Within rVV10, Ta3NbSe8 [R-3m] is found to have an average volume per atom of 23.2 A^3/atom.
Ca2Pd2Ag [No. 12] was studied in DFT-LDA, where its DOS within ~0.4 eV of E_F equals 0.350 states/eV per atom.
Within GGA-PBEsol, TiAu2 [I4/mmm] is found to have a DOS within ~0.2 eV of E_F of 0.616 states/eV per atom, a mean magnitude of the group velocity on the Fermi surface of 2.037 10⁵ m/s, a spin polarization around the Fermi energy of 30.52 % and a largest on-site spin moment of 0.240 Bohr magnetons.
Within HISS, Mg3Nb2O8 [C2/m] (-3% uniaxial strain along [001]) is found to have an average volume per atom of 11.5 A^3/atom.
Within HSE, Be2Sn2PAs3 [No. 5] is found to have an average volume per atom of 21.5 A^3/atom.
Within vdW-DF2, SrRuTeO6 [No. 149] (at 10 GPa) (remark: without LO-TO splitting) is found to have a highest phonon wavenumber at q = 0 (without LO–TO splitting) of 662 cm⁻¹.
Within HSE, In2Al3GaAs4P2 [No. 8] (at 1 GPa) is found to have a length of lattice vector a of 21.11 Å, a b-axis lattice constant of 4.044 Å, a lattice parameter c of 7.002 Å, a mass per unit volume of 4.369 g/cm³, an avg. NN distance r_NN of 2.456 Å and a shortest bond length from P to its first coordination sphere of 2.434 Å.
Within GGA-PBEsol, LiCaZnF6 [No. 149] (remark: doubtful: a missing or small moment may come from starting with too little spin, or none) is found to have a DOS within ~0.2 eV of E_F of 1.054 states/eV per atom.
Within N12, NaBaSF [P4/nmm] is found to have an incompressibility of 42 GPa.
PtPd2Au [No. 123] (on the lattice of PtPd2Cu) was studied in HSEsol, where its calculated energy gap equals 0.00 eV.
Ba2MnO2Cl2 [I4/mmm] was studied in r2SCAN+rVV10 (remark: not the ground state), where its largest on-site spin moment equals 4.294 Bohr magnetons.
SrScF5 [No. 2] was studied in GGA-PBEsol (remark: doubtful), where its m_h* (harmonic average over directions) equals 1.557 m0.